First-principles data

formula  space group  functional  result
Y<sub>6</sub>Ge<sub>2</sub>PTe<sub>3</sub>  C2/m  r²SCAN+rVV10  distance between the nearest yttrium and germanium atoms 2.85 angstrom; distance between the nearest yttrium and phosphorus atoms 2.85 angstrom; distance between the nearest yttrium and tellurium atoms 3.12 angstrom
C<sub>8</sub>H<sub>16</sub>CuN<sub>8</sub>Ni  P-1  r²SCAN+rVV10  distance between the nearest nitrogen and hydrogen atoms 1.02 angstrom; distance between the nearest carbon and hydrogen atoms 1.09 angstrom; distance between the nearest carbon and nitrogen atoms 1.17 angstrom; distance between the nearest nickel and carbon atoms 1.83 angstrom; distance between the nearest copper and nitrogen atoms 2.02 angstrom
Cs2RbSiF7  Cmmm  r²SCAN  distance between the nearest silicon and fluorine atoms 1.69 angstrom; distance between the nearest rubidium and fluorine atoms 2.92 angstrom; distance between the nearest cesium and fluorine atoms 2.93 angstrom
W2Mn3Co  R-3m  r²SCAN  first-neighbor distance r(Mn–Mn) 2.38 angstrom; distance between the nearest manganese and cobalt atoms 2.39 angstrom; distance between the nearest tungsten and cobalt atoms 2.79 angstrom
Ba<sub>3</sub>SrAl<sub>8</sub>  R3m  r²SCAN  first-neighbor distance r(Al–Al) 2.95 angstrom; distance between the nearest barium and aluminum atoms 3.48 angstrom; distance between the nearest strontium and aluminum atoms 3.48 angstrom
PbAlAtO<sub>6</sub>  P312  r²SCAN  distance between the nearest aluminum and oxygen atoms 1.92 angstrom; distance between the nearest astatine and oxygen atoms 2.00 angstrom; distance between the nearest lead and oxygen atoms 2.56 angstrom
SrMg<sub>2</sub>  Imma  r²SCAN  first-neighbor distance r(Mg–Mg) 3.07 angstrom; distance between the nearest strontium and magnesium atoms 3.64 angstrom
Ba<sub>6</sub>Ag<sub>5</sub>Bi  Immm  r²SCAN  distance between the nearest barium and silver atoms 3.51 angstrom; distance between the nearest barium and bismuth atoms 3.59 angstrom
Ca<sub>2</sub>AgGe<sub>2</sub>  P4/mbm  r²SCAN  first-neighbor distance r(Ge–Ge) 2.62 angstrom; distance between the nearest silver and germanium atoms 2.81 angstrom; distance between the nearest calcium and germanium atoms 3.02 angstrom
RbInSnAs<sub>2</sub>  C2/m  r²SCAN+rVV10  distance between the nearest indium and arsenic atoms 2.64 angstrom; distance between the nearest tin and arsenic atoms 2.70 angstrom; distance between the nearest rubidium and arsenic atoms 3.46 angstrom
CaCd<sub>4</sub>F<sub>10</sub>  I4/mmm  r²SCAN  distance between the nearest cadmium and fluorine atoms 2.33 angstrom; distance between the nearest calcium and fluorine atoms 2.34 angstrom
Mg<sub>8</sub>NiPt<sub>2</sub>  Immm  r²SCAN  distance between the nearest magnesium and platinum atoms 2.74 angstrom; distance between the nearest magnesium and nickel atoms 2.76 angstrom